compound; space group; case; functional; lattice constant a [Å]; unit-cell parameter b [Å]; unit cell dimension c [Å]; ⟨d⟩ from the doped site to its 6 NNs [Å]; relative change in mean atomic volume [%]
HfTaSe2Te2; Cm; Cr substituting for Ta, 25% Cr; r2SCAN+rVV10; 14.55; 3.743; 6.466; 2.665; 0.985